When the reaction AsH2C(CH3)3(g) → AsHC(CH3)3* + H* (dissociative adsorption) at the two atoms of one dimer (bare Ge and bare Ge) on otherwise H-terminated Si(001)-(2×1) (2.36 nm² cell) is calculated with r2SCAN+rVV10, the length of the newly formed As-Ge bond in the product is 2.44 Å and the length of the newly formed H-Ge bond in the product is 1.54 Å. We ran DD-r2SCAN on the vacancy next to an interstitial H atom in Ge (germanium) (net spin 1 μB at charge 0 and 0 μB at charge -1) (remark: the spin is unsure; a lower electronic state was found; such barriers missed their lab check, and real ones can be far lower) and found that its Marcus activation energy for electron capture by the defect in charge state 0 is 0.63 eV and its Marcus-theory energy barrier to hole capture, initial charge -1 is 0.02 eV. We ran RPBE//r2SCAN+rVV10 on the etch step *OH + *OH → *O + H2O(g) (H2O forming from OH and a neighbouring OH; once the site has reacted with 2 HBr) on clean (-111)-oriented slab of monoclinic ZrO2 (1.33 nm² cell) (remark: not checked against measurements; a better way to the gas may need less; a higher saddle may lie on the way; the initial surface may have a lower form; the saddle covers only a later part of the step) and found that its overall energy barrier, desorption included (largest energy rise from any state to any later state) is 1.85 eV. When polar orthorhombic (Pca21) HfO2 with Te on 12.5% of the cation sites (stress-free, one quasi-random Hf28Te4O64 cell, uniform polarization reversal through the tetragonal structure) is calculated with r2SCAN+rVV10 (remark: this method missed its lab check; the tetragonal structure is distorted; real films switch at far lower fields), the E_c (intrinsic, max. path slope, forward) is 34.8 MV/cm and the E_c (intrinsic, max. path slope, backward) is 23.3 MV/cm. When the reaction Ru(acac)2(CO)2 → Ru(acac)2(CO)* + CO (Ru(acac)2(CO)2 = bis(acetylacetonato)dicarbonylruthenium) at a full inhibitor layer of acetic acid (bound by AcOH + OH* → C2H3O2* + H2O; 3.4 per nm²) on a-SiO2 (4.1 OH/nm²) (1.45 nm² cell, gas at 10 Pa) is calculated with transition-state theory on r2SCAN+rVV10 (remark: not checked against measurements; one patch of a glass that a learned potential made; the separated products may be too high; the slab has a lower form; with estimated vibrations), the Arrhenius-form activation energy for release of the gaseous product from the surface at 250 °C is 0.38 eV, the base-10 logarithm of the Arrhenius A factor for release of the gaseous product from the surface, in s⁻¹, at 250 °C is 15.8 and the log10 of the rate coefficient for desorption of the gaseous product in s⁻¹ at 250 °C is 12.1. We ran r²SCAN on F on O's site in amorphous In-Ga-Zn oxide (In:Ga:Zn = 2:1:3) (at an O site originally bonded to Ga at 1.84 Å, Zn at 2.00 Å, Ga at 2.15 Å, In at 2.18 Å) (remark: a learned potential made the glass; not checked against measurements; one site in one model; in a larger cell the conduction band may take its electrons) and found that its transition level ε(+1/-1) measured down from the CBM is -0.69 eV. When a Si-on-Ga substitution next to an interstitial H atom in GaN (gallium mononitride) (charge 0, Cs symmetry, local vibrational mode: the highest of 11, mainly a stretch of Si-H) is calculated with r²SCAN, the harmonic frequency shift on replacing the defect's hydrogen with deuterium is -498.1 cm^-1 and the ratio of harmonic wavenumbers before and after replacing the H atom in the defect with deuterium is 1.393. We ran r2SCAN+rVV10//rev-vdW-DF2 on the elementary step CCN* → CN* + C* on NiSi(111) with mixed Ni/Si termination (remark: not checked against measurements; the surface itself rearranges) and found that its reaction energy with each species adsorbed separately is 0.80 eV.